Compound; Symmetry; Case; Theory; Remark; Mean electron mass [m_e]; experiment
Rb₃NbO₈; No. 121; -; r2SCAN meta-GGA; -; 2.31; -
Y₂SiGeO₇; No. 8; uniaxial [010] strain of -3%, laterally clamped; r2SCAN meta-GGA; -; 0.49; -
Ga₅AlN₆; No. 157; -; DFT-LDA; -; 0.19; -
NaScSe₂O₆; No. 62; +2.25% shear deformation between [010] and [100]; r2SCAN meta-GGA; doubtful: the cells may differ in a second way, such as a distortion that only some of them made, so their differences needn't come from the stated change; 3.12; -
In2O3; Pbca; +1.5% shear strain between [100] and [001]; DFT (PBEsol); -; 0.15; unstrained In2O3 (Ia-3): electron mass 0.3 m_e (density-of-states)
Li8HfO6; R-3; -; DFT (PBEsol); doubtful; 1.49; -
TiGeSi₂O₈; No. 71; under biaxial strain of -1% in the (100) plane; r2SCAN meta-GGA; -; 1.15; -
rock-salt cesium fluoride; No. 225; -; DFT (PBEsol); -; 0.40; -
Ga₅AlP₆; No. 8; +4.5% biaxial (001) strain at constant perpendicular cell length; DFT (PBEsol); -; 0.12; -
Ga₃AlP₄; No. 160; under biaxial strain of +1.2% in the (0001) plane; DFT (PBE); -; 0.20; -
SrAl₂ZrO₆; No. 155; at a pressure of 3 GPa; DFT (PBE); -; 1.42; -
HfSnS4; Pc; -; PW91; -; 0.53; -